MgGeH6 (R-3, rhombohedral) by hybrid DFT (HSE06) → computed smallest direct gap 1.697 eV
C28H15N5 (P-1, triclinic), at 1.5 GPa by HSE06+D3(BJ) (remark: doubtful) → computed smallest direct gap 0.442 eV
C10H20MgO12 (P-1, triclinic) by DD-r²SCANH → computed smallest direct gap 6.185 eV
Be2SnGePAs3 (P1) by r²SCAN50 → computed smallest direct gap 3.572 eV
BePbN2 (I-42d, tetragonal), at the lattice parameters of BeGeN2 by hybrid DFT (HSE06) → computed smallest direct gap 1.670 eV, shear modulus (Hill average) 88.08 GPa, Young's modulus (Hill average) 245.3 GPa, elastic constant C11 454.5 GPa, elastic constant C12 372.8 GPa, elastic constant C13 334.4 GPa
rhombohedral BiAlO3 (R3c), +2% biaxial strain in the (10-10) plane, other dimensions held by hybrid DFT (HSE06) → computed smallest direct gap 4.247 eV, hole mass (harmonic mean over directions) 2.644 m_e, mean in-plane stress, positive in tension 5.016 GPa
orthorhombic AgCNS, -2% uniaxial strain parallel to [001] by evGW0@r²SCAN → computed smallest direct gap 4.057 eV
Al4InGaP4As2 (Cm, monoclinic), +4.5% uniaxial strain parallel to [001] by B3LYP → computed smallest direct gap 2.548 eV